DFT results

According to LAK on r2SCAN geometries, an O atom (bonded to 4 In; 2.45 Å from the defect) at interstitial H (charge -1; as H on metal; nearest metals In at 1.9 Å, In at 2.0 Å, In at 2.8 Å, In at 2.8 Å and In at 3.3 Å) in amorphous form of In2O3 (remark: such values missed their lab check; a learned potential made the glass; usually not the lowest form at this charge) has a ¹⁷O quadrupolar coupling constant C_Q of -2.72 MHz.

According to r2SCAN on HSE06 geometries, La substituting for Hf (La_Hf) in baddeleyite-type hafnia (charge +1, spin 1, about C1 symmetry, nucleus: Hf with 7 O at 2.02 to 2.45 Å, 2.05 Å from the atom with the most spin) (remark: a lower, rearranged state exists) has a net unpaired spin inside the atomic Voronoi polyhedron of -0.012 electrons.

According to HSE06 on r2SCAN geometries, an In atom (bonded to 5 O; 2.60 Å from the defect) at interstitial H (charge -1; as a hydroxyl; nearest metals Zn at 2.4 Å, Zn at 2.4 Å, Zn at 2.6 Å, In at 2.6 Å and In at 2.7 Å) in amorphous phase of In-Ga-Zn-O with 3:1:2 cation stoichiometry (remark: such values missed their lab check, which had only other elements; a learned potential made the glass; it may ionize in a larger cell; metals trap two of the electrons, and in HSE06 such forms are almost never as stable as charge +1) has a quadrupole coupling constant C_Q of ¹¹⁵In of 171 MHz.

At the HISS level, a C vacancy near the interface of SiO2 on 4H-SiC(11-20) (0.8 Å into the 4H-SiC from interface 2, at a site bonded to 1 O + 3 Si, Fermi level at the VBM of 4H-SiC, against graphite) (remark: one site in one model; a charge may be bound only by the small cell; an unsure charge correction; not checked against measurements) shows a formation energy (q = -3) of 9.81 eV.

According to r2SCAN+rVV10, the reaction Al-N + H2O → Al-OH + H-N of one molecule with one Al-N bond in amorphous Al3O3N (at one 1.78 Å bond picked as typical, with the attacked Al bonded to 2 O and 2 N, and the leaving N to 4 Al at angles of 94°, 110° and 116° to the bond, with the molecule beside it, before it reacts) (remark: a learned potential made the glass; other bonds change too) has a net Bader charge of the aluminum atom under attack of 2.45 e, a leaving N Bader charge of -2.38 e, a net atomic charge of the molecule's O from Bader analysis of -1.47 e and a Bader effective charge of the H atom that undergoes transfer of 0.65 e.

According to HSE06-D3(BJ)//r2SCAN+rVV10, the reaction Ru(tmm)(CO)3 → Ru(tmm)(CO)2* + CO (Ru(tmm)(CO)3 = tricarbonyl(trimethylenemethane)ruthenium) at a full inhibitor layer of (dimethylamino)trimethylsilane (bound by SiMe3(NMe2) + H* → SiC3H9* + C2H7N; 3.4 per nm²), less one molecule per cell, on amorphous TiO2 with 4.1 OH per nm² (1.46 nm² cell) (remark: not checked against measurements; one patch of a glass that a learned potential made) has a transition-state energy relative to the separated reactants of 1.20 eV, a transition-state energy relative to the adsorbed state of 1.87 eV, a change in transition-state energy due to the inhibitor (inhibited − uninhibited, most favorable site on each) of 0.40 eV, an adsorbed-product state energy with respect to the isolated reactants of 0.61 eV and an energy of the separated products relative to the separated reactants of 0.83 eV.

At the RPBE on rescaled rev-vdW-DF2 geometries level, Si-terminated NbSi2(10-12) with one Nb atom 4.1 Å below the surface replaced by C (relaxed C position: off-site) (remark: the same calculation in rev-vdW-DF2 missed its lab check on pure metals) shows a substitution energy of C for Nb (C referenced to gas-phase CH4 minus 2 H2, Nb to solid Nb) of 7.17 eV.

At the rev-vdW-DF2 level, AlH(N,N'-dimethylacetamidinato) on the (111) surface of copper (Me-amd: N,N'-dimethylacetamidinate) shows a net adsorbate charge (Bader partitioning of the electron density) of 0.67 e, an adsorption-induced work function shift Δφ for a surface area of 0.9 nm² per adsorbate of -1.53 eV and a highest adsorbate normal-mode frequency (harmonic approximation) of 3052 cm^-1.